First-principles data

* Si₀.₅B₀.₄₅Ti₀.₀₅O₁.₇₇₅ glass: r2SCAN+rVV10 (remark: a learned potential made the glass; the cells have voids; this method failed its lab check; its conductivities tend to be low) Allen-Feldman thermal conductivity at 100 K 0.375 W/m·K, Allen-Feldman thermal conductivity at 150 K 0.505 W/m·K, Allen-Feldman thermal conductivity at 200 K 0.599 W/m·K, Allen-Feldman thermal conductivity at 250 K 0.670 W/m·K, Allen-Feldman thermal conductivity at 400 K 0.808 W/m·K, Allen-Feldman thermal conductivity at 500 K 0.863 W/m·K
* Ge₄₅Sb₁₈Te₃₇ glass: r2SCAN+rVV10 (remark: a learned potential made the glass; this method failed its lab check; its conductivities tend to be low) Allen-Feldman thermal conductivity at 100 K 0.153 W/m·K, Allen-Feldman thermal conductivity at 150 K 0.160 W/m·K, Allen-Feldman thermal conductivity at 200 K 0.163 W/m·K, Allen-Feldman thermal conductivity at 250 K 0.165 W/m·K, Allen-Feldman thermal conductivity at 400 K 0.166 W/m·K, Allen-Feldman thermal conductivity at 500 K 0.167 W/m·K
* Ti₀.₅₄Bi₀.₄₆O₁.₇₇ glass: r2SCAN+rVV10 (remark: a learned potential made the glass; this method failed its lab check; its conductivities tend to be low) Allen-Feldman thermal conductivity at 600 K 0.869 W/m·K
* Al₀.₅₈Hf₀.₂₇Si₀.₁₅OxNy glass (N/(N+O) = 0.5): r2SCAN+rVV10 (remark: a learned potential made the glass; this method failed its lab check; its conductivities tend to be low) Allen-Feldman thermal conductivity at 100 K 0.338 W/m·K, Allen-Feldman thermal conductivity at 150 K 0.524 W/m·K, Allen-Feldman thermal conductivity at 200 K 0.675 W/m·K, Allen-Feldman thermal conductivity at 250 K 0.791 W/m·K, Allen-Feldman thermal conductivity at 400 K 0.993 W/m·K, Allen-Feldman thermal conductivity at 500 K 1.06 W/m·K